Calculated properties

Formula, Symmetry, Case, Method, Remark, Electron effective mass [m_e], experiment
ordered Sn₀.₅Ge₀.₂₅Si₀.₂₅, P4̄m2, -, LAK, -, 0.12, -
3C-GaP, -, "ε_biax = +1% in the (001) plane, all other strains zero", DFT (LDA), doubtful, 0.33, "GaP (F-43m): electron mass 0.25 m_e (n-type, cyclotron mass, B along [100], pulsed-field cyclotron resonance)"
AlH3, R-3c, at 10 GPa, DFT (PBEsol), -, 0.34, -
Ga₂AlN₃, P3m1, -, DFT (PBE), -, 0.21, -
ordered Sc₀.₅Ga₀.₅N, R3̄m, at p = 8 GPa, TASK, -, 0.49, -
B1 SrSe, -, -0.75% axial strain in the [001] direction, WC, doubtful, 0.37, -
rock-salt RbCl, Fm-3m, -, DFT (r2SCAN), -, 0.43, "electron mass 1.03 m_e (polaron mass, cyclotron resonance)"
antifluorite Na₂O, -, -1% axial strain in the [001] direction, optB88-vdW, -, 0.34, -
magnesite (MgCO₃), -, "ε_biax = +1% in the (0001) plane, all other strains zero", DFT (PBEsol), -, 1.16, -
beta-SiC, -, ε_biax = +1% in the (110) plane, GFN1-xTB (tight binding), doubtful, 0.43, "unstrained SiC (zincblende, F-43m): electron mass 0.31 m_e"
ZnTe, F4̄3m, ε_biax = -1% in the (001) plane, WC, -, 0.08, unstrained ZnTe (F-43m): electron mass 0.12 m_e (average weighted mass)
rutile SnO₂, P4₂/mnm, ε_biax = +3% in the (001) plane, DFT (PBE), -, 0.19, unstrained SnO2 (P42/mnm): electron mass 0.3 m_e (density-of-states)
antifluorite Rb₂Se, -, ε_biax = -2.25% in the (001) plane, DFT (PBEsol), -, 0.31, -
ordered Ge₀.₅Si₀.₅C, P4̄m2, +0.5% axial strain in the [001] direction, GFN1-xTB (tight binding), -, 0.39, -
Si2As2O, Cmc21, -, revTPSS, -, 0.37, -
InAlN2, R-3m, -, LDA (VWN), -, 0.33, -
ordered Sc₀.₅In₀.₅N, P4̄m2, -, mBJ, -, 0.35, -
beta-cristobalite SiO₂, I4̄2d, "+2% [001] uniaxial strain, lateral dimensions fixed", TASK, -, 0.57, "SiO2 (amorphous): electron mass 0.5 m_e (film, tunnelling effective mass, thermally grown thin oxide, Fowler-Nordheim tunnelling)"
CaMg₂Sb₂, P3̄m1, -, rev-vdW-DF2, -, 0.27, -
CdAs₂, I4₁22, at p = 0.5 GPa, DFT (PBEsol), doubtful: the gap is so narrow that the bands may be inverted, 0.20, CdAs2 (I4122) at ambient pressure: electron mass 0.2 m_e
half-Heusler ZrCoAs, -, -, DFT (r2SCAN), -, 2.22, -
CdZnS2, P-4m2, -, DFT (PBEsol), -, 0.14, -
ZnO, F-43m, +2.4% uniaxial strain along [110], DFT (r2SCAN), -, 0.18, "unstrained ZnO (wurtzite, P63mc): electron mass 0.24 m_e"
cubic BAs, F4̄3m, ε_biax = -1.2% in the (111) plane, DFT (PBEsol), -, 0.30, -
NaNCO, R3m, -, DFT (PBEsol), -, 0.65, -
Ca₂ZnN₂, I4/mmm, ε_biax = +1.6% in the (001) plane, DFT (PBEsol), -, 1.29, -
NaInO2, R-3m, "-2.25% uniaxial strain along [0001], other dimensions held", DFT (PBEsol), -, 0.28, -
BaAg₂S₂, I4/mmm, -, DFT (PBE), -, 0.18, -
zinc blende BP, F4̄3m, at p = 6 GPa, DFT (PBE), -, 0.31, "BP (zincblende, F-43m) at ambient pressure: electron mass 0.67 m_e (300 K)"
delafossite CuGaO₂, -, +1.2% axial strain in the [0001] direction, MS2, -, 0.46, -
CaS, Fm3̄m, at the lattice parameters of SrS, DFT (r2SCAN), -, 0.50, -
Ga₂AlP₂Sb, Cm, -, vdW-DF, -, 0.07, -